Calculated properties

optB88-vdW predicts that C6H8Cl4Hg2N2 (#2) has a reciprocal of the direction-averaged inverse hole effective mass of 1.366 m0. r2SCAN gives SnGe4Se3Te2 (#107) ((110) plane strained biaxially by +2%) a reciprocal of the direction-averaged inverse hole effective mass of 0.141 m0, an E_strain of 6.685 meV atom⁻¹ and an average in-plane stress (σxx + σyy)/2 (tensile > 0) of 2.060 GPa. PBEsol gives Pb3ZrTi2O9 (#6) (remark: doubtful) a reciprocal of the direction-averaged inverse hole effective mass of 0.512 m0. EV93 predicts that C4H9N7 (#11) (P = 4 GPa) (remark: doubtful) has a reciprocal of the direction-averaged inverse hole effective mass of 6.962 m0.